{"compound": "non-crystalline In–Ga–Zn oxide with [In]:[Ga]:[Zn] = 3:2:1", "system": "metal with a share of the trapped electrons at an O vacancy (charge 0)", "method": "DFT (r2SCAN)", "remark": "such values missed their lab check; a learned potential made the glass", "size of the quadrupole coupling C_Q of ⁶⁷Zn (mean over 5 sites where that is Zn) [MHz]": 20.4, "size of the quadrupole coupling C_Q of ⁶⁷Zn (lowest of 5 sites where that is Zn) [MHz]": 10.9, "size of the quadrupole coupling C_Q of ⁶⁷Zn (highest of 5 sites where that is Zn) [MHz]": 27.1, "scatter (1σ) of the size of the quadrupole coupling C_Q of ⁶⁷Zn (over 5 sites where that is Zn) [MHz]": 6.1}
{"compound": "amorphous In-Zn-O with In:Zn = 1:5", "system": "Zn atom (bonded to 4 O; 2.54 Å from the defect) at interstitial H (charge +1; as a hydroxyl; nearest metals Zn at 2.3 Å, Zn at 2.4 Å, Zn at 2.5 Å, Zn at 2.5 Å and Zn at 2.8 Å)", "method": "DFT (r2SCAN)", "remark": "such values missed their lab check; a learned potential made the glass", "quadrupole coupling C_Q of ⁶⁷Zn [MHz]": 19.9, "field-gradient asymmetry η": 0.48}
{"compound": "m-HfO2", "system": "nearest-neighbor W_Hf–Sn_Hf pair, charge +1, spin 1/2, about C1 symmetry, nucleus: Hf with 7 O at 2.04 to 2.29 Å, 3.42 Å from the atom with the most spin", "method": "r²SCAN on HSE06 geometries", "remark": "hardly checked against measurements for such a metal; the isotropic part lacks core polarization", "isotropic ¹⁷⁷Hf hyperfine coupling a [MHz]": 5.14, "axial ¹⁷⁷Hf hyperfine coupling b (A∥ = a + 2b) [MHz]": 0.54}
{"compound": "P on Si's site with added H near the interface of SiO2 on Si0.75Ge0.25(001) strained to Si", "system": "3.5 Å from interface 1 on the Si0.75Ge0.25 side", "method": "DFT (r2SCAN)", "remark": "one site in one model; the passivant doesn't stay bonded at the defect; not checked against measurements", "binding energy (positive if bound) relative to a free H atom (Fermi level at the VBM of Si0.75Ge0.25) [eV]": 1.21, "binding energy (positive if bound) relative to a free H atom (Fermi level at mid-gap of Si0.75Ge0.25) [eV]": 1.49, "binding energy (positive if bound) relative to a free H atom (Fermi level at the CBM of Si0.75Ge0.25) [eV]": 1.78}
{"compound": "CHCHCC(O)CH2CH2CC(a) → CCHCC(O)CH2CH2CC(a) + H(a) on the Ir(100) facet", "method": "RPBE//rev-vdW-DF2", "activation barrier from the adsorbed reactant [eV]": 1.08}
{"compound": "[Ru(C2H3N3)2(H2O)4]²⁺(aq)", "system": "octahedral, singlet, ligand bound by 2 ring N, protonated at ring N ×2; ligand, in any protonation state: 1,2,4-triazole", "method": "B3LYP-D4/C-PCM with no outer waters", "O-H bond length of the most positive H [Å]": 0.972, "zero-point energy [kJ/mol]": 594.7, "coordination number of Ru": 6}
{"compound": "surface-hydroxylated (0001) α-Al2O3 (areal density of bridging OH = 15.3 nm⁻²)", "system": "C atom (in a molecule with no bond to the surface; bonded to O and Ru; one of 3 alike) of intact adsorbed tricarbonyl(2,3-dimethylbutadiene)ruthenium, coverage 0.73 × 10¹⁴ cm⁻²", "method": "r²SCAN ΔSCF on r²SCAN+rVV10 geometries", "remark": "its lab check passed, but had no case like this", "core-level C 1s binding energy (from the vacuum level of the adsorbate-free surface, calibrated to one measured line) [eV]": 291.76}
{"compound": "α-cristobalite SiO2(101) with 4.9 single silanols per nm²", "system": "etch step H(g) → H (on its neighbour O), with none of the surface's bonds parted, though O-Si is stretched to 2.3 Å (the first reaction of H• near the Si-O back bond of (*O)2(*S)SiF; S in place of one of the site's O neighbours), 1.63 nm² cell", "method": "ωB97M-V//r²SCAN+rVV10", "remark": "r2SCAN+rVV10 missed its lab check on barriers; another bond may react more easily; semilocal DFT tends to lower or remove radicals' barriers", "activation barrier (from the adsorbed state) [eV]": 1.73, "transition-state energy (relative to the separated reactants) [eV]": 1.77, "reverse barrier [eV]": 0.89, "overall barrier (largest rise from any state to a later one) [eV]": 1.77}